DFT results

scheelite-type CaMoO4 (space group I41/a), Pd substituting for Ca, 1 in 4
functional: PBEsol
substitutional energy: 8.50 eV

Y2Rh3Ge (space group R-3m), La_Y, 1 in every 8 substituted
functional: PET-OMat-S (machine-learned potential)
substitutional energy: 0.25 eV

Cu2HfAs2 (space group P-3m1), neutral Cu_Hf, 30 atoms per supercell
functional: PBEsol
density of states within about 0.4 eV of the Fermi energy: 0.284 states/eV per atom

Mg3Zn2 (space group Immm), (100) surface, 6.6 Å film
functional: PBEsol
surface energy: 0.89 J m-2

CoNi2 (space group C2/c), (100) surface, 8.0 Å film
functional: PBEsol
vacuum work function: 5.20 eV

Ge2Si (space group P2/m)
functional: r2SCAN
atomic volume: 21.8 Å3/atom

LiVF6 (010) (space group C2/m), slab thickness = 10.8 Å
functional: HISS
IP: 12.08 eV

NaO2Br (010) (space group P2_1/c), slab thickness = 17.0 Å
functional: WC
electron affinity: 2.22 eV

InVCGe (space group R3m), freestanding sheet, 2-layer stack
functional: rev-vdW-DF2
cleavage energy E_cl: 0.51 J m-2

ZnSnSCl2 (space group Cmcm)
functional: r2SCAN+rVV10
remark: doubtful: two programs disagree under rev-vdW-DF2
lattice parameter b: 12.88 angstrom

Mg3Y3Pd2Au, (10-10) slab, with a thickness of about 13 Å, orientation given in the ordered crystal's own axes
functional: HSE06
density of states within about 0.2 eV of the Fermi energy: 0.713 states/eV per atom

Bi8Se5S (space group C2/m)
functional: rev-vdW-DF2
density of states within about 0.4 eV of the Fermi energy: 0.175 states/eV per atom
ΔE_mix vs. R-3m Bi4Se3 and R-3m Bi4S3: -1.260 meV/atom

BeCdSe2 (space group I-42d), B_Be, 1 in every 8 substituted
functional: r2SCAN
a: 5.788 angstrom
c lattice constant: 10.58 angstrom
avg. dopant–NN distance (4 neighbors): 2.104 angstrom
atomic volume change ΔΩ/Ω_0: -0.487 %

NaCr5Se8 (space group C2/m), neutral v_Se (site 1 of 4), relative to the pure elements, supercell of 28 atoms
functional: SCAN+rVV10
remark: doubtful: it includes the strain energy of another functional's geometry
defect formation enthalpy ΔH_f: 2.82 eV

SnSiO3 (space group R-3), neutral O_i, 30 atoms per supercell
functional: PBEsol
calculated width of the largest electronic gap close to E_F: 2.145 eV
calculated electronic gap between occupied and empty levels: 2.145 eV

IrCo3Ni4 (space group C2/m), neutral Co_Ir, 32 atoms per supercell
functional: PBEsol
avg. 1NN radial relaxation around the defect (+ outward, − inward): -0.033 angstrom
max. displacement of host atoms: 0.038 angstrom

Ba2Ga3Si (11-20) (space group P-6m2), slab thickness = 4.3 Å
functional: r2SCAN+SOC
calculated band-gap energy: 0.00 eV

TiSn3S8 (space group P3m1), N substituting for S (site 6 of 8), 1 in 24
functional: LDA
total spin moment m_s of the cell: 1 Bohr magnetons
largest single-site spin moment (m_max): 0.783 Bohr magnetons

SiAsS (space group P-1), freestanding sheet, 4-layer stack
functional: r2SCAN+D3(BJ)
cleavage energy E_cl: 0.29 J m-2

HfZrBiSb, (11-20) slab, approximately 10 Å thick, with Pb on the outermost Bi sites
functional: LDA
density of states within about 0.2 eV of the Fermi energy: 0.737 states/eV per atom

V3CrMn (space group C2/c)
functional: HSE06
density of states within about 0.4 eV of the Fermi energy: 0.532 states/eV per atom

Hf3Cu (110) (space group P4/mmm), slab thickness = 6.6 Å
functional: r2SCAN+rVV10
surface energy: 2.15 J m-2

Mg4Pd3Au (space group R-3m)
functional: EAM (force field)
atomic volume: 18.2 Å3/atom

Hf4Se7S (space group Pm)
functional: r2SCAN+D3(BJ)
direction-averaged hole mass m_h (harmonic mean): 0.288 mₑ
Voigt–Reuss–Hill shear modulus: 20.82 GPa
isotropic Young's modulus in the Voigt–Reuss–Hill (VRH) scheme: 51.95 GPa
ΔE_mix vs. R-3m HfS2 and R-3m HfSe2: 1.439 meV/atom
VRH Poisson's ratio: 0.247